Calculated properties

[LAK] MgO (P42/mnm, #136): theoretical bandgap = 4.26 eV [expt.: MgO (rock-salt, Fm-3m): band gap = 7.8 eV (approximate)]
[PBE] Na2Hf2O5 (P4/mmm): theoretical bandgap = 1.95 eV
[GW (G₀W₀@PBE)] HfO8Si3 (P2/m, #10): theoretical bandgap = 3.93 eV
[rev-vdW-DF2] Hg2TeS (Cm): theoretical bandgap = 0.00 eV
[vdW-DF-cx] HfN4Zr3 (C2/m, #12), uniaxial strain ∥ [100]: +2.4%, transverse dimensions constant: theoretical bandgap = 0.00 eV
[LDA] Br2FLi (P4/mmm, #123): theoretical bandgap = 0.00 eV
[revPBE+D3(BJ)] CdI4Pb (P3m1, #156), (0001) biaxial strain, ε = +2.4%: theoretical bandgap = 1.97 eV
[PBEsol] CoCuMn2Sb2 (R3m, #160): theoretical bandgap = 0.00 eV